Simulation summary

When a surface Hf atom (bonded to 6 O, and to C of the adsorbate; 1.6 Å below the adsorbate-free surface's top heavy atom) beside intact adsorbed hexafluorobutadiene on hydroxylated (-111) surface of monoclinic HfO<sub>2</sub> with 2.3 terminal and 2.3 bridging OH groups per nm² (coverage 0.76 × 10¹⁴ cm⁻²) is calculated with PBEsol ΔSCF on r²SCAN+rVV10 geometries (remark: its lab check passed, but had no case like this; its calibration, in a metal, may not carry over; a bond of the surface opens; less sure for a transition metal in a compound), the core-level Hf 4f7/2 binding energy (from the vacuum level of the adsorbate-free surface, calibrated to one measured line) is 20.69 eV.

We ran r²SCAN ΔSCF on r²SCAN+rVV10 geometries on a Hf atom (bonded to 4 I, and to 4 Ir of the surface) of intact adsorbed HfI4 on clean Ir(111) (coverage 0.98 × 10¹⁴ cm⁻²) (remark: its lab check passed, but had no case like this; partly dissociated, with a bond stretched by over 18%; its calibration, in a metal, may not carry over; at best metastable, as a reacted form is lower; less sure for a transition metal in a compound) and found that its core-level Hf 4f7/2 binding energy (from the Fermi level, calibrated to one measured line) is 15.49 eV.

We ran HSE06 ΔSCF on r²SCAN+rVV10 geometries on a Hf atom (in Br3Hf; bonded to 3 Br, and to 2 N of the surface) of reacted HfBr4 (split into Br3Hf (on N) and Br (on Si)) on amorphous Si<sub>3</sub>N<sub>4</sub> with NH<sub>2</sub> and NH surface densities of 4.3 and 4.3 nm⁻², respectively (coverage 0.86 × 10¹⁴ cm⁻²) (remark: its lab check passed, but had no case like this; one small patch, and a learned potential made the glass; the surface is metastable, as it has a lower form; its calibration, in a metal, may not carry over; other products may be lower; less sure, as electrons probably drifted into a level that the hole pulls down; less sure for a transition metal in a compound) and found that its core-level Hf 4f7/2 binding energy (from the vacuum level of the adsorbate-free surface, calibrated to one measured line) is 21.02 eV.

We ran RPBE ΔSCF on r²SCAN+rVV10 geometries on a Hf atom (bonded to 4 Cl, and to Ni of the surface) of intact adsorbed HfCl4 on bare NiAl(110) surface (coverage 1.08 × 10¹⁴ cm⁻²) (remark: its lab check passed, but had no case like this; its calibration, in a metal, may not carry over; less sure for a transition metal in a compound) and found that its core-level Hf 4f7/2 binding energy (from the Fermi level, calibrated to one measured line) is 15.85 eV.

When a Hf atom (in C7H11HfN; bonded to N and 5 C, and to 2 O of the surface) of the adsorbed product of the step O-H* + O-Hf(C5H5)(NMe2)2* → (O)2Hf(C5H5)(NMe2)* + HNMe2 (earlier: HfCp(NMe2)3 binds at O-H and loses NMe2 as HNMe2) on surface-hydroxylated m-ZrO<sub>2</sub>(-111) (4.5 OH_br/nm²) (coverage 0.75 × 10¹⁴ cm⁻²) is calculated with HSE06 ΔSCF on r²SCAN+rVV10 geometries (remark: its lab check passed, but had no case like this; its calibration, in a metal, may not carry over; the product may have lower forms; less sure for a transition metal in a compound), the core-level Hf 4f7/2 binding energy (from the vacuum level of the adsorbate-free surface, calibrated to one measured line) is 20.45 eV.

We ran PBEsol ΔSCF on r²SCAN+rVV10 geometries on a Hf atom (in C6H18HfN3; bonded to 3 N, and to 2 O of the surface) of the adsorbed product of the step O-H* + Hf(NMe2)4 → O-Hf(NMe2)3* + HNMe2 on hydroxylated bixbyite In<sub>2</sub>O<sub>3</sub>(111) surface with 3.4 bridging OH groups per nm² (coverage 0.56 × 10¹⁴ cm⁻²) (remark: its lab check passed, but had no case like this; its calibration, in a metal, may not carry over; the product may have lower forms; less sure for a transition metal in a compound) and found that its core-level Hf 4f7/2 binding energy (from the vacuum level of the adsorbate-free surface, calibrated to one measured line) is 19.36 eV.

When a Hf atom (bonded to 4 Br, and to O of the surface) of intact adsorbed HfBr4 on trimethylsilylated α-cristobalite SiO<sub>2</sub>(101) (2.4 OSiMe3/nm², 2.4 OH/nm²) (coverage 0.61 × 10¹⁴ cm⁻²) is calculated with PBEsol ΔSCF on r²SCAN+rVV10 geometries (remark: its lab check passed, but had no case like this; one of several forms of this termination; its calibration, in a metal, may not carry over; less sure for a transition metal in a compound), the core-level Hf 4f7/2 binding energy (from the vacuum level of the adsorbate-free surface, calibrated to one measured line) is 22.01 eV.

When a Hf atom (in C9H24HfN3; bonded to 3 N, and to Ge of the surface) of the adsorbed product of the step Ge-H* + Hf(NEtMe)4 → Ge-Hf(NEtMe)3* + HNEtMe on Ge(100)-(2×1):H with H–Ge–Ge–H dimers (coverage 0.78 × 10¹⁴ cm⁻²) is calculated with r²SCAN ΔSCF on r²SCAN+rVV10 geometries (remark: its lab check passed, but had no case like this; its calibration, in a metal, may not carry over; the product may have lower forms; less sure for a transition metal in a compound), the core-level Hf 4f7/2 binding energy (from the vacuum level of the adsorbate-free surface, calibrated to one measured line) is 19.98 eV.

When a Hf atom (in Cl3Hf; bonded to 3 Cl, and to 2 F of the surface) of reacted HfCl4 (split into Cl3FHf (with F from the slab, on F) and Cl (on Si)) on Si(111), with one F on each top Si atom (coverage 0.87 per nm²) is calculated with r²SCAN ΔSCF on r²SCAN+rVV10 geometries (remark: its lab check passed, but had no case like this; an idealized termination; its calibration, in a metal, may not carry over; other products may be lower; less sure for a transition metal in a compound), the core-level Hf 4f7/2 binding energy (from the vacuum level of the adsorbate-free surface, calibrated to one measured line) is 23.65 eV.

When a Hf atom (in C10H9ClHf; bonded to 10 C and Cl, and to 3 W of the surface) of reacted HfCp2Cl2 (split into C10H9ClHf (on W), H (on W) and Cl (on W)) on clean W(110) (coverage 0.88 × 10¹⁴ cm⁻²) is calculated with RPBE ΔSCF on r²SCAN+rVV10 geometries (remark: its lab check passed, but had no case like this; its calibration, in a metal, may not carry over; other products may be lower; less sure for a transition metal in a compound), the core-level Hf 4f7/2 binding energy (from the Fermi level, calibrated to one measured line) is 15.36 eV.

When a Hf atom (in Cl3Hf; bonded to 3 Cl, and to 3 Pt of the surface) of the adsorbed product of the step HfCl4 → HfCl3* + Cl* on clean Pt(111) (coverage 0.94 × 10¹⁴ cm⁻²) is calculated with r²SCAN ΔSCF on r²SCAN+rVV10 geometries (remark: its lab check passed, but had no case like this; the program warned about the relaxation's electronic state; its calibration, in a metal, may not carry over; the product may have lower forms; less sure for a transition metal in a compound), the core-level Hf 4f7/2 binding energy (from the Fermi level, calibrated to one measured line) is 15.62 eV.

We ran r²SCAN ΔSCF on r²SCAN+rVV10 geometries on a Hf atom (in Cl3Hf; bonded to 3 Cl, and to 2 O of the surface) of the adsorbed product of the step O-H* + HfCl4 → O-HfCl3* + HCl on GaAs(110) slab with each top Ga terminated by a single OH and each top As by a single H (coverage 0.74 × 10¹⁴ cm⁻²) (remark: its lab check passed, but had no case like this; the surface is metastable, as it has a lower form; its calibration, in a metal, may not carry over; the product may have lower forms; less sure for a transition metal in a compound) and found that its core-level Hf 4f7/2 binding energy (from the vacuum level of the adsorbate-free surface, calibrated to one measured line) is 21.36 eV.

We ran PBEsol ΔSCF on r²SCAN+rVV10 geometries on a Hf atom (bonded to 4 Cl, and to F and O of the surface) of intact adsorbed HfCl4 on amorphous Al<sub>2</sub>O<sub>3</sub> with 7.2 F atoms/nm² (coverage 0.90 × 10¹⁴ cm⁻²) (remark: its lab check passed, but had no case like this; one small patch, and a learned potential made the glass; the surface is metastable, as it has a lower form; its calibration, in a metal, may not carry over; at best metastable, as a reacted form is lower; less sure for a transition metal in a compound) and found that its core-level Hf 4f7/2 binding energy (from the vacuum level of the adsorbate-free surface, calibrated to one measured line) is 22.86 eV.